DFT results

Q: What does RPBE give for a two-dimensional structure of CuO (copper(II) oxide)?
A: The vacuum work function is 4.84 eV.

Q: What does PBE+D3(BJ) give for AgH4GaO4 (P2/m)?
A: The ρ_calc is 4.433 g/cc, the average nearest-neighbour interatomic distance is 1.226 Å, the a-axis length is 4.532 Å, the b is 3.172 Å, the lattice parameter c is 6.401 Å and the β (conventional cell) is 90.96 deg.

Q: What does LDA give for CsCl-type GdCu (remark: doubtful)?
A: The N(E) within ~0.2 eV of EF is 0.923 states/eV per atom and the spin polarization near the Fermi level is -17.58 %.

Task: estimate the PBEsol result for Cu2In2S3Se (C2) (-1% biaxial strain in the (001) plane).
Answer: a-axis length 12.36 Å, b 5.498 Å, lattice parameter c 5.613 Å, ρ_calc 5.163 g/cc, average nearest-neighbour interatomic distance 2.340 Å and shortest Cu–X distance (X in the first shell) 2.264 Å

In experiments on unstrained SnO2 (rutile, P42/mnm), the band gap is 3.6 eV (single crystal).
Task: estimate the LAK result for cassiterite (stannic oxide) (ε_biax = +3% in the (001) plane).
Answer: theoretical bandgap energy 1.62 eV

Task: estimate the LDA result for TlBiW2O6 (Pmm2).
Answer: N(E) within ~0.2 eV of EF 0.325 states/eV per atom

Task: estimate the PBE result for CoCuSi2 (Pmn2_1).
Answer: ρ_calc 5.867 g/cc, average nearest-neighbour interatomic distance 2.298 Å, a-axis length 3.398 Å, b 5.217 Å, lattice parameter c 5.705 Å and ⟨d⟩ from the Si site to its 6 NNs 2.388 Å

Q: What does GFN1-xTB (tight binding) give for Co2NiSi6 (P-3m1) (ε_biax = -0.5% in the (0001) plane)?
A: The total energy per atom referenced to zero strain is 0.519 meV per atom and the mean biaxial stress (tension positive) is -1.232 GPa.

Task: estimate the PW91 result for Ge2STe (Cm) (-1.5% biaxial strain in the (100) plane).
Answer: total energy per atom referenced to zero strain 3.203 meV per atom and mean biaxial stress (tension positive) -1.333 GPa

Task: estimate the PW91 result for LiScHf2O6 (Pmm2).
Answer: effective mass of electrons 0.85 m0

Q: What does PBE give for Fe2Au3Ni3 (P-4m2)?
A: The theoretical bandgap energy is 0.00 eV.

In experiments on TiN (Fm-3m), the C44 is 163 GPa (cubic), the Poisson's ratio is 0.25, the longitudinal speed of sound is 9.4 km/s (Brillouin scattering), the transverse speed of sound is 5.72 km/s (Brillouin scattering) and the Debye temperature is 636 K (B1, calorimetric, computed per mole of metal atoms only, low-temperature specific heat).
Q: What does PBEsol give for rock-salt TiN (Fm-3m)?
A: The C44 is 171.7 GPa, the polycrystalline Poisson's ratio ν (Hill average) is 0.227, the longitudinal sound speed in the polycrystalline material is 10.16 km s⁻¹, the speed of sound (shear waves, polycrystal) is 6.040 km s⁻¹ and the elastic-constant Debye temperature TD is 947.3 K.

Q: What does PBEsol give for rhombohedral NaAsF6 (R-3) (remark: without LO-TO splitting)?
A: The ω_max(Γ) is 669 1/cm.

Q: What does r2SCAN give for Pb6S3SeTe2 (C2/m) (remark: doubtful: it includes the strain energy of another functional's geometry)?
A: The E_form is -0.61 eV per atom.

Task: estimate the RPBE result for LiRh2Sn (Fm-3m).
Answer: E_form -0.53 eV per atom

Q: What does GFN1-xTB (tight binding) give for Co2Ni3Si10 (R-3m) (under uniaxial strain of +1% in the [0001] direction)?
A: The volume is 14.4 A^3/atom.